Computed values

According to PET-MAD-S 1.6 (machine-learned potential), PbSiP2 (space group P3m1) has a K0 of 19 GPa.
According to HSE06@PBE, tetragonal cadmium indium selenide (space group P-42m) (-0.5% (001) biaxial strain) has a calculated band-gap energy of 1.69 eV. In experiments on unstrained CdIn2Se4 (α, P-42m), the band gap is 1.61 eV (83 K, indirect, photoconductivity).
According to PBE+D3(BJ), hexagonal MoWS2Se2 (space group P-6m2) (-1.5% (0001) biaxial strain) has an εs of 13.3.
At the HSE06@PBE level, monoclinic Na2PNO6 (space group Pm) shows a calculated min. direct gap of 5.203 eV.